First-principles data

We ran ωB97X-D3(BJ) on the first-order saddle point on the gas-phase ligand-exchange pathway from WOF₄ + SiCl(CH₃)₃ to WOClF₃ + SiF(CH₃)₃ (reaction path with spin multiplicity 1) and found that its r_Si–F (forming bond) is 1.99 Å and its Si–F Mayer bond order (forming bond) is 0.41.
We ran ωB97X-D3(BJ) on the first-order saddle point on the gas-phase ligand-exchange pathway from RuOF₄ + SiH₂I₂ to RuOF₃I + SiH₂FI (reaction path with spin multiplicity 1) and found that its r_Si–F (forming bond) is 2.21 Å and its Si–F Mayer bond order (forming bond) is 0.26.
We ran ωB97X-D3(BJ) on the product complex of the gas-phase protolysis SiF3NH2 + NH3 → SiF2(NH2)2 + HF (singlet) and found that its d(Si–F) for the bond broken by the reaction is 3.33 Å, its Mayer bond order of the Si–F bond broken in the reaction is 0.03, its d(H–N) for the bond broken by the reaction is 1.72 Å, its Mayer bond order of the H–N bond broken in the reaction is 0.13, its d(Si–N) for the bond formed by the reaction is 1.73 Å and its Si-N Mayer bond order (bond formed by the reaction) is 1.12.